Computed values

Q: What does harmonic transition-state theory on RPBE//rev-vdW-DF2 give for CH2CHCHCH2* + O* → CH2CHCCH2* + OH* on Rh(211)?
A: The log10 of the forward rate constant in site⁻¹ s⁻¹ at 200 °C and unit coverages is -9.7, the log10 of the forward rate constant in site⁻¹ s⁻¹ at 300 °C and unit coverages is -5.9, the log10 of the forward rate constant in site⁻¹ s⁻¹ at 400 °C and unit coverages is -3.2 and the lg(k_rev/s⁻¹) at 300 °C, site-normalised, unit coverages is 0.8.

Q: What does harmonic transition-state theory on r²SCAN+rVV10//rev-vdW-DF2 give for the reaction Ru(C6H6)(chd)* + O* → Ru(cyclo[CCHCHCHCHCH])(chd)* + OH* on Ru(0001) (chd: 1,3-cyclohexadiene) (remark: the same calculation in rev-vdW-DF2 missed its lab check on barriers)?
A: The log10 of the forward rate constant in site⁻¹ s⁻¹ at 200 °C and unit coverages is -2.6, the log10 of the forward rate constant in site⁻¹ s⁻¹ at 300 °C and unit coverages is 0.1, the log10 of the forward rate constant in site⁻¹ s⁻¹ at 400 °C and unit coverages is 2.0 and the lg(k_rev/s⁻¹) at 300 °C, site-normalised, unit coverages is -15.7.

Q: What does harmonic transition-state theory on RPBE//rev-vdW-DF2 give for the reaction MoO(acac)* → MoO* + acac* on Mo(110) (acac: acetylacetonate) (remark: the barrier may be far too high, as the path may not begin at the reactant's lowest pose)?
A: The lg(k_fwd/s⁻¹) at 200 °C is 1.2, the lg(k_fwd/s⁻¹) at 300 °C is 3.3, the lg(k_fwd/s⁻¹) at 400 °C is 4.7 and the lg(k_rev/s⁻¹) at 300 °C, site-normalised, unit coverages is 8.3.

Task: estimate the harmonic transition-state theory on optB88-vdW//rev-vdW-DF2 result for the reaction Al(CH3)3* + TaBr5* → Al(CH3)3Br* + TaBr4* on Al-terminated Al3Ta(110) (remark: the same calculation in rev-vdW-DF2 missed its lab check on barriers; close to its periodic image, so may depend on the cell's size; only an estimate, as no saddle converged; further bonds break past the saddle).
Answer: log10 of the forward rate constant in site⁻¹ s⁻¹ at 200 °C and unit coverages 6.0, log10 of the forward rate constant in site⁻¹ s⁻¹ at 300 °C and unit coverages 7.1, log10 of the forward rate constant in site⁻¹ s⁻¹ at 400 °C and unit coverages 7.8 and lg(k_rev/s⁻¹) at 300 °C, site-normalised, unit coverages -1.9

Task: estimate the harmonic transition-state theory on RPBE//rev-vdW-DF2 result for the elementary step CH3I* → CH3* + I* on the Al-terminated (110) surface of γ-TiAl.
Answer: lg(k_fwd/s⁻¹) at 200 °C 4.9, lg(k_fwd/s⁻¹) at 300 °C 6.2, lg(k_fwd/s⁻¹) at 400 °C 7.2, lg(k_rev/s⁻¹) at 300 °C, site-normalised, unit coverages -3.6 and log10 of the reaction probability per incident gas molecule at 300 °C -8.9

Task: estimate the harmonic transition-state theory on optB88-vdW//rev-vdW-DF2 result for the reaction Mo(NH2)I4* → Mo(NH2)I3* + I* on Mo/N-terminated β-Mo2N(001) (remark: the same calculation in rev-vdW-DF2 missed its lab check on barriers; no saddle, as the path falls straight to the products).
Answer: lg(k_fwd/s⁻¹) at 200 °C 13.0, lg(k_fwd/s⁻¹) at 300 °C 13.1 and lg(k_fwd/s⁻¹) at 400 °C 13.0

Q: What does harmonic transition-state theory on r²SCAN+rVV10//rev-vdW-DF2 give for the conversion of adsorbed WCl6 and adsorbed SiI3 into adsorbed WCl5 and adsorbed SiClI3 on Si-terminated tetragonal WSi2(112) (remark: the same calculation in rev-vdW-DF2 missed its lab check on barriers; only an estimate, as no saddle converged; further bonds break past the saddle)?
A: The log10 of the forward rate constant in site⁻¹ s⁻¹ at 200 °C and unit coverages is -2.5, the log10 of the forward rate constant in site⁻¹ s⁻¹ at 300 °C and unit coverages is 0.1 and the log10 of the forward rate constant in site⁻¹ s⁻¹ at 400 °C and unit coverages is 1.9.

Task: estimate the harmonic transition-state theory on r²SCAN+rVV10//rev-vdW-DF2 result for the dissociation of Si3H8* into SiH3SiHSiH3* and H* on Si-terminated hexagonal MoSi2(10-11) (remark: the same calculation in rev-vdW-DF2 missed its lab check on barriers; the saddle is mainly another motion than the bond's breaking).
Answer: lg(k_fwd/s⁻¹) at 200 °C 10.3, lg(k_fwd/s⁻¹) at 300 °C 10.7, lg(k_fwd/s⁻¹) at 400 °C 10.9, lg(k_rev/s⁻¹) at 300 °C, site-normalised, unit coverages -0.7 and log10 of the reaction probability per incident gas molecule at 300 °C -1.7

Task: estimate the harmonic transition-state theory on rev-vdW-DF2 result for the reaction Cu(iPr-amd)* + H* → Cu* + HiPr-amd* on Cu(111) (HiPr-amd: N,N'-diisopropylacetamidine, iPr-amd: N,N'-diisopropylacetamidinate) (remark: this method missed its lab check on barriers; the saddle is only one stage's, and another may be higher; DFT didn't follow the whole path).
Answer: log10 of the forward rate constant in site⁻¹ s⁻¹ at 200 °C and unit coverages 5.3, log10 of the forward rate constant in site⁻¹ s⁻¹ at 300 °C and unit coverages 6.7, log10 of the forward rate constant in site⁻¹ s⁻¹ at 400 °C and unit coverages 7.6 and lg(k_rev/s⁻¹) at 300 °C, site-normalised, unit coverages 7.1

Q: What does harmonic transition-state theory on rev-vdW-DF2 give for C2H2(a) → CHC(a) + H(a) on HfN(100)-Hf/N (remark: this method missed its lab check on barriers; the program warned about an electronic state)?
A: The lg(k_fwd/s⁻¹) at 200 °C is 4.6, the lg(k_fwd/s⁻¹) at 300 °C is 6.1, the lg(k_fwd/s⁻¹) at 400 °C is 7.2 and the lg(k_rev/s⁻¹) at 300 °C, site-normalised, unit coverages is 5.2.

Q: What does harmonic transition-state theory on rev-vdW-DF2 give for the reaction Rh(Cp)* + H* → Rh* + CpH* on Al/Rh-terminated RhAl(110) (remark: this method missed its lab check on barriers; the saddle has no imaginary mode on a rigid slab; the saddle is only one stage's, and another may be higher; DFT didn't follow the whole path)?
A: The log10 of the forward rate constant in site⁻¹ s⁻¹ at 200 °C and unit coverages is -7.6, the log10 of the forward rate constant in site⁻¹ s⁻¹ at 300 °C and unit coverages is -4.0, the log10 of the forward rate constant in site⁻¹ s⁻¹ at 400 °C and unit coverages is -1.4 and the lg(k_rev/s⁻¹) at 300 °C, site-normalised, unit coverages is 5.2.

Task: estimate the harmonic transition-state theory on optB88-vdW//rev-vdW-DF2 result for the formation of Al(N(CH3)2)3Cl* and NiCl* from Al(N(CH3)2)3* and NiCl2* on the Al/Ni termination of NiAl(110) (remark: the same calculation in rev-vdW-DF2 missed its lab check on barriers; only an estimate, as no saddle converged).
Answer: log10 of the forward rate constant in site⁻¹ s⁻¹ at 200 °C and unit coverages 2.3, log10 of the forward rate constant in site⁻¹ s⁻¹ at 300 °C and unit coverages 3.9, log10 of the forward rate constant in site⁻¹ s⁻¹ at 400 °C and unit coverages 5.0 and lg(k_rev/s⁻¹) at 300 °C, site-normalised, unit coverages 7.7

Task: estimate the harmonic transition-state theory on RPBE//rev-vdW-DF2 result for HCO(a) → CO(a) + H(a) on CoSi(100)-Co/Si (remark: the saddle is mainly another motion than the bond's breaking).
Answer: lg(k_fwd/s⁻¹) at 200 °C 10.1, lg(k_fwd/s⁻¹) at 300 °C 10.7, lg(k_fwd/s⁻¹) at 400 °C 11.2 and lg(k_rev/s⁻¹) at 300 °C, site-normalised, unit coverages 1.1

Task: estimate the harmonic transition-state theory on r²SCAN+rVV10//rev-vdW-DF2 result for the reaction CH3C* → CH3* + C* on Al-terminated RuAl(100) (remark: the same calculation in rev-vdW-DF2 missed its lab check on barriers).
Answer: lg(k_fwd/s⁻¹) at 200 °C 0.2, lg(k_fwd/s⁻¹) at 300 °C 2.6, lg(k_fwd/s⁻¹) at 400 °C 4.3 and lg(k_rev/s⁻¹) at 300 °C, site-normalised, unit coverages 1.3

Q: What does harmonic transition-state theory on rev-vdW-DF2 give for the reaction chain-C6* → CCCCC* + C* on Si-terminated MnP-type RhSi(011) (axes b < a < c) (chain-C6: a chain of bare carbon atoms) (remark: this method missed its lab check on barriers)?
A: The lg(k_fwd/s⁻¹) at 200 °C is -9.3, the lg(k_fwd/s⁻¹) at 300 °C is -5.4, the lg(k_fwd/s⁻¹) at 400 °C is -2.6 and the lg(k_rev/s⁻¹) at 300 °C, site-normalised, unit coverages is 3.5.

Task: estimate the harmonic transition-state theory on optB88-vdW//rev-vdW-DF2 result for the reaction CoCl* → Co* + Cl* on Si-terminated CoSi2(111) precovered with 16.1 Si per nm² (1.12 nm² cell) (remark: the same calculation in rev-vdW-DF2 missed its lab check on clean surfaces' barriers).
Answer: lg(k_fwd/s⁻¹) at 200 °C 8.2, lg(k_fwd/s⁻¹) at 300 °C 9.0, lg(k_fwd/s⁻¹) at 400 °C 9.5 and lg(k_rev/s⁻¹) at 300 °C, site-normalised, unit coverages 9.6

Task: estimate the harmonic transition-state theory on r²SCAN+rVV10//rev-vdW-DF2 result for SiHCl3(ads) → SiCl3(ads) + H(ads) on HfSi(210) (Si termination, b < c < a setting) (remark: the same calculation in rev-vdW-DF2 missed its lab check on barriers; it probably has a faster way to split).
Answer: lg(k_fwd/s⁻¹) at 200 °C 12.5, lg(k_fwd/s⁻¹) at 300 °C 12.5, lg(k_fwd/s⁻¹) at 400 °C 12.5, lg(k_rev/s⁻¹) at 300 °C, site-normalised, unit coverages 9.4 and log10 of the reaction probability per incident gas molecule at 300 °C 0.0

Q: What does harmonic transition-state theory on RPBE//rev-vdW-DF2 give for CHC* + O* → C2* + OH* on W(110)?
A: The log10 of the forward rate constant in site⁻¹ s⁻¹ at 200 °C and unit coverages is -5.9, the log10 of the forward rate constant in site⁻¹ s⁻¹ at 300 °C and unit coverages is -2.6, the log10 of the forward rate constant in site⁻¹ s⁻¹ at 400 °C and unit coverages is -0.2 and the lg(k_rev/s⁻¹) at 300 °C, site-normalised, unit coverages is 7.7.

Task: estimate the harmonic transition-state theory on RPBE//rev-vdW-DF2 result for the reaction Ir(C2H4)2(Cp)* → Ir(cyclo[CCHCHCHCH])(C2H4)2* + H* on Ir(211) precovered with 5.5 H per nm² (1.82 nm² cell) (remark: may be too fast, as any rise to the separated fragments isn't counted; the reactant is unbound in this method, so this means little).
Answer: lg(k_fwd/s⁻¹) at 200 °C 4.5, lg(k_fwd/s⁻¹) at 300 °C 6.1 and lg(k_fwd/s⁻¹) at 400 °C 7.3

Q: What does harmonic transition-state theory on r²SCAN+rVV10//rev-vdW-DF2 give for the SiCl2F2* → SiClF2* + Cl* step on the Ni-terminated δ-Ni2Si(100) slab (axes b < a < c) (remark: the same calculation in rev-vdW-DF2 missed its lab check on barriers)?
A: The lg(k_fwd/s⁻¹) at 200 °C is 9.3, the lg(k_fwd/s⁻¹) at 300 °C is 9.9, the lg(k_fwd/s⁻¹) at 400 °C is 10.2, the lg(k_rev/s⁻¹) at 300 °C, site-normalised, unit coverages is 0.1 and the log10 of the reaction probability per incident gas molecule at 300 °C is 0.0.

Task: estimate the harmonic transition-state theory on rev-vdW-DF2 result for Al(CH3)I(a) → Al(CH3)(a) + I(a) on Al3Sc(111)-Al/Sc (remark: this method missed its lab check on barriers).
Answer: lg(k_fwd/s⁻¹) at 200 °C 12.1, lg(k_fwd/s⁻¹) at 300 °C 12.2, lg(k_fwd/s⁻¹) at 400 °C 12.2 and lg(k_rev/s⁻¹) at 300 °C, site-normalised, unit coverages 10.7

Q: What does harmonic transition-state theory on optB88-vdW//rev-vdW-DF2 give for the CH3CHCH2* → CH2CHCH2* + H* step on the Si-terminated PtSi(011) slab (axes b < a < c) (remark: the same calculation in rev-vdW-DF2 missed its lab check on barriers; no saddle, as the path falls straight to the products)?
A: The lg(k_fwd/s⁻¹) at 200 °C is 1.9, the lg(k_fwd/s⁻¹) at 300 °C is 3.8, the lg(k_fwd/s⁻¹) at 400 °C is 5.2, the lg(k_rev/s⁻¹) at 300 °C, site-normalised, unit coverages is 3.6 and the log10 of the reaction probability per incident gas molecule at 300 °C is -0.2.

Q: What does harmonic transition-state theory on RPBE//rev-vdW-DF2 give for SiIN(CH3)2(ads) → SiN(CH3)2(ads) + I(ads) on C54-TiSi2(131) (Si/Ti termination, a < b < c) (remark: a bond is so stretched that an adsorbate may be little more than its pieces; the barrier may be far too high, as the path may not begin at the reactant's lowest pose; the path may not begin at the reactant's pose; the saddle is mainly another motion than the bond's breaking)?
A: The lg(k_fwd/s⁻¹) at 200 °C is -1.4, the lg(k_fwd/s⁻¹) at 300 °C is 1.0 and the lg(k_fwd/s⁻¹) at 400 °C is 2.7.

Task: estimate the harmonic transition-state theory on r²SCAN+rVV10//rev-vdW-DF2 result for the dissociation step *AlH2(CH2CHCH2) → *AlH2 + *CH2CHCH2 on the (110) facet of CoAl terminated by both Al and Co (remark: the same calculation in rev-vdW-DF2 missed its lab check on barriers; the slab's lower magnetic state isn't used).
Answer: lg(k_fwd/s⁻¹) at 200 °C 5.2, lg(k_fwd/s⁻¹) at 300 °C 6.2, lg(k_fwd/s⁻¹) at 400 °C 6.8, lg(k_rev/s⁻¹) at 300 °C, site-normalised, unit coverages 5.4 and log10 of the reaction probability per incident gas molecule at 300 °C 0.0

Task: estimate the harmonic transition-state theory on optB88-vdW//rev-vdW-DF2 result for the reaction TaBr4* → TaBr3* + Br* on N-terminated ε-TaN(10-11) (remark: the same calculation in rev-vdW-DF2 missed its lab check on barriers).
Answer: lg(k_fwd/s⁻¹) at 200 °C 9.9, lg(k_fwd/s⁻¹) at 300 °C 10.4, lg(k_fwd/s⁻¹) at 400 °C 10.7 and lg(k_rev/s⁻¹) at 300 °C, site-normalised, unit coverages 3.7

Q: What does harmonic transition-state theory on rev-vdW-DF2 give for the reaction Al(CH3CH(CH2)CH3)2(N(CH3)2)* → Al(CH3CH(CH2)CH3)2* + N(CH3)2* on Al-terminated Al3Ti(110) (remark: this method missed its lab check on barriers)?
A: The lg(k_fwd/s⁻¹) at 200 °C is 5.0, the lg(k_fwd/s⁻¹) at 300 °C is 6.5, the lg(k_fwd/s⁻¹) at 400 °C is 7.6, the lg(k_rev/s⁻¹) at 300 °C, site-normalised, unit coverages is 5.2 and the log10 of the reaction probability per incident gas molecule at 300 °C is 0.0.

Task: estimate the harmonic transition-state theory on optB88-vdW//rev-vdW-DF2 result for the surface reaction Al(N(CH3)3)_ad → Al_ad + N(CH3)3_ad on the (0001) facet of Co (remark: the same calculation in rev-vdW-DF2 missed its lab check on barriers).
Answer: lg(k_fwd/s⁻¹) at 200 °C 4.6, lg(k_fwd/s⁻¹) at 300 °C 6.2, lg(k_fwd/s⁻¹) at 400 °C 7.3 and lg(k_rev/s⁻¹) at 300 °C, site-normalised, unit coverages 9.2

Q: What does harmonic transition-state theory on optB88-vdW//rev-vdW-DF2 give for loss of one H atom from adsorbed CH3CHCH to the surface, forming CH3CHC* and H*, on Al-terminated CuAl2(001) (θ phase) (remark: the same calculation in rev-vdW-DF2 missed its lab check on barriers)?
A: The lg(k_fwd/s⁻¹) at 200 °C is 2.6, the lg(k_fwd/s⁻¹) at 300 °C is 4.6, the lg(k_fwd/s⁻¹) at 400 °C is 5.9 and the lg(k_rev/s⁻¹) at 300 °C, site-normalised, unit coverages is 9.0.